First-principles data

| Crystal | Theory | Remark | Energy relative to an adatom on the pristine sheet (at its deepest site) [eV] |
|---|---|---|---|
| one rhenium atom on free-standing graphene with a six-atom hole (one ring) whose 6 rim atoms are replaced by oxygen | RPBE on r2SCAN+rVV10 geometries | the same calculation in r2SCAN+rVV10 missed its lab check; a lower state that displaces an atom of the sheet isn't counted | -1.85 |